At the PBEsol level, a (010)-oriented surface of monoclinic Au3In2Sn [P2_1/m] (film 7.7 angstroms in thickness) shows an average nearest-neighbor distance of 2.765 angstrom, a film thickness measured between the outermost atomic centers of 6.120 angstrom and a smallest interatomic separation of 2.743 angstrom.
According to PBEsol, a (001)-oriented surface of monoclinic Pt2Ni5 [C2/m] (film 5.7 angstroms in thickness) has an average nearest-neighbor distance of 2.417 angstrom, a film thickness measured between the outermost atomic centers of 4.582 angstrom and a smallest interatomic separation of 2.376 angstrom.